DFT results

the gas-phase dissociative electron attachment e⁻ + BH3(thf) → BH2(thf)⁻ (as loosely held pieces) + H, thf: tetrahydrofuran by r2SCAN-D4//ωB97X-D3(BJ) (remark: not checked against measurements; a ground state's spin is unsure) → thermodynamic energy threshold E_thr at 0 K 4.41 eV
gas-phase dissociative ionization e⁻ + Hf(OMe)4(NHMe2) → Hf(OMe)3(NHMe2) + OCH3⁺ (rearranged) + 2 e⁻ by r2SCAN-D4//ωB97X-D3(BJ) (remark: not checked against measurements) → thermodynamic energy threshold E_thr at 0 K 12.34 eV
the gas-phase dissociative electron attachment e⁻ + GeCl2(NH2) → GeCl2 + NH2⁻ by CCSD(T)//ωB97X-D3(BJ) (remark: not checked against measurements) → thermodynamic energy threshold E_thr at 0 K 0.90 eV
the gas-phase ion-pair formation e⁻ + NiFCl → NiCl⁺ + F⁻ + e⁻ by B2GP-PLYP-D3(BJ)//ωB97X-D3(BJ) (remark: not checked against measurements) → thermodynamic energy threshold E_thr at 0 K 10.57 eV
gas-phase dissociative ionization e⁻ + GaH(NMe2) → GaH + NMe2⁺ + 2 e⁻ by B2GP-PLYP-D3(BJ)//ωB97X-D3(BJ) (remark: not checked against measurements; a ground state's spin is unsure; the ion is taken intact, though it has a lower isomer) → thermodynamic energy threshold E_thr at 0 K 10.55 eV
ionizing collision of an electron with a free NiFCl molecule producing NiCl + F⁺ + 2e by r2SCAN-D4//ωB97X-D3(BJ) (remark: not checked against measurements) → thermodynamic energy threshold E_thr at 0 K 22.63 eV
Br-atom loss on electron ionization of gaseous MgBr2 (products: MgBr⁺ + Br + 2 e⁻) by ωB97M-V//ωB97X-D3(BJ) (remark: not checked against measurements) → thermodynamic energy threshold E_thr at 0 K 11.62 eV
electron-induced fragmentation of gas-phase TeH into H⁺, a neutral tellurium atom and 2 outgoing electrons by r2SCAN-D4//ωB97X-D3(BJ) (remark: not checked against measurements) → thermodynamic energy threshold E_thr at 0 K 16.36 eV
gas-phase dissociative ionization e⁻ + AlMe2(OEt) → AlMe2⁺ + OEt + 2 e⁻ by PBE0-D3(BJ)//ωB97X-D3(BJ) (remark: not checked against measurements; a structure keeps a stray imaginary mode) → thermodynamic energy threshold E_thr at 0 K 10.88 eV
the gas-phase dissociative electron attachment e⁻ + Mo(O)MeCl → MoOCl⁻ + CH3 by ωB97M-V//ωB97X-D3(BJ) (remark: not checked against measurements; a ground state's spin is unsure) → thermodynamic energy threshold E_thr at 0 K 1.29 eV
dissociative attachment process e + TaCl4I → I + TaCl4⁻ in the gas phase by r2SCAN-D4//ωB97X-D3(BJ) (remark: not checked against measurements; includes a large, rough spin-orbit shift; a ground state's spin is unsure) → thermodynamic energy threshold E_thr at 0 K 0.57 eV
formation of a rearranged CHF2CHCF3⁺ ion via e⁻ + CF3CHFCHF2 → CHF2CHCF3⁺ + F + 2e⁻ in the gas phase, parent molecule: 1,1,1,2,3,3-hexafluoropropane by ωB97M-V//ωB97X-D3(BJ) → thermodynamic energy threshold E_thr at 0 K 13.69 eV